DFT results

With r²SCAN+rVV10, we obtain for a self-trapped hole in α-MoO3 (Pnma) a trapping energy of 0.14 eV, a level above valence band of 1.14 eV and a distortion energy of 1.00 eV. Calculations on a self-trapped electron in BiCuO2 (P21/m) with r²SCAN+rVV10 (remark: no self-trapped carrier was found) yield a trapping energy of 0.00 eV. With r²SCAN+rVV10, we obtain for a self-trapped electron in BiAgCa (P63mc, no. 186) (remark: no self-trapped carrier was found) a trapping energy of 0.00 eV. Calculations on a self-trapped electron in InAlP2 (P-4m2) with DFT-r2SCAN (remark: no self-trapped carrier was found) yield a trapping energy of 0.00 eV. Calculations on a self-trapped hole in AlIn2Sb3 (I-4m2, no. 119) with r²SCAN+rVV10 (remark: no self-trapped carrier was found) yield a trapping energy of 0.00 eV. With r²SCAN+rVV10, we obtain for a self-trapped hole in Cs2CdSn3Se8 (P212121) a trapping energy of 0.06 eV, a level above valence band of 0.28 eV and a distortion energy of 0.22 eV. With r²SCAN+rVV10, we obtain for a self-trapped electron in Zn4(P2S6)3 (C2/m) a trapping energy of 0.34 eV, a level below conduction band of 1.35 eV and a distortion energy of 1.01 eV. Calculations on a self-trapped electron in Sr3GaN3 (P63/m) with DFT-r2SCAN (remark: no self-trapped carrier was found) yield a trapping energy of 0.00 eV. Calculations on a self-trapped hole in PtGeSe (Pca21, no. 29) with DFT-r2SCAN (remark: no self-trapped carrier was found) yield a trapping energy of 0.00 eV. With DFT-r2SCAN, we obtain for a self-trapped electron in strontium thioaluminate (Fddd, no. 70) (remark: no self-trapped carrier was found) a trapping energy of 0.00 eV. With r²SCAN+rVV10, we obtain for a self-trapped electron in DyTlSe2 (R-3m, no. 166) (remark: no self-trapped carrier was found) a trapping energy of 0.00 eV. Calculations on a self-trapped electron in GaMg2SbN4 (Pmn21, no. 31) with DFT-r2SCAN (remark: no self-trapped carrier was found) yield a trapping energy of 0.00 eV.